DFT results

Within r²SCAN, the (100) surface of CaLu2O4 in Fd-3m is found to have a surface energy of 1.16 J/m2.

The (0001) surface of KAl11O17 in P63/mmc (another cut) was studied in r²SCAN (remark: may be polar), where its surface energy equals 1.75 J/m2.

Within r²SCAN, the (100) surface of BaAl4 in I4/mmm is found to have a surface energy of 0.83 J/m2.

A (0001) slab of antimony sulfoiodide in No. 164 was studied in r²SCAN+D4, where its surface energy equals 0.11 J/m2.

Within r²SCAN, the (01-12) surface of LiBa3SbO6 in R-3c is found to have a surface energy of 0.85 J/m2.

A (11-1) slab of AlV2O6F·2H2O in No. 12 was studied in r²SCAN+rVV10, where its surface energy equals 0.62 J/m2.

The (11-1) surface of Al3O4(OH) in C2 was studied in r²SCAN (remark: may be polar), where its surface energy equals 1.81 J/m2.

Within r²SCAN+rVV10, a (103) slab of Li2CdSnSe4 in No. 121 is found to have a surface energy of 0.60 J/m2.

Within r²SCAN, a (301) slab of trinickel boride in No. 62 (spin-unpolarized) is found to have a surface energy of 2.71 J/m2.

A (0001) slab of TaRu7 in No. 187 was studied in r²SCAN, where its surface energy equals 2.60 J/m2.

A (102) slab of NaLi5Ni6Sn6 in No. 11 (spin-unpolarized) was studied in r²SCAN, where its surface energy equals 0.70 J/m2.

Within r²SCAN+rVV10, the (021) surface of BiRh3Te2 in Cmcm is found to have a surface energy of 0.79 J/m2.